DFT results

FeRh7 [Fm-3m] by DFT (r2SCAN) -> bulk modulus 265 GPa
Eu2AuPb [P4/mmm] by DFT (r2SCAN) -> calculated band gap 0.00 eV
β-PbO [Pbcm] by the RPA on parting layers (on PBEsol's orbitals, with r²SCAN+rVV10's spacing and relaxation) -> exfoliation energy by the RPA 19.8 meV/Å²
Sm2Pd5Cu5 [Cmmm], neutral vacant copper site, Cu-rich by DFT (r2SCAN) -> formation energy 0.86 eV
Cs4AuCl3 [Cmmm], (201) surface by the study of adsorption in HSE06+D4 (starting from r²SCAN+rVV10's structures) -> adsorption energy of CO by HSE06+D4 -0.13 eV
Fe2GeO5 [P-1], neutral vacant oxygen site, O-rich by r²SCAN+U -> formation energy 3.68 eV
Sr4Ru4O11 [Pm] by DFT (r2SCAN) (remark: with most of the surface rearranged) -> elongation of the equilibrium shape 1.04, flatness of the equilibrium shape 1.02, share of the equilibrium shape on its main form of face 18 %, mean surface energy of the equilibrium shape 1.051 J/m², formation energy of a 5 nm particle -1.846 eV per atom, sphericity of the equilibrium shape 0.95
Mg2ZrO4 [P4_122] by hybrid DFT (HSE06) -> calculated band gap 6.38 eV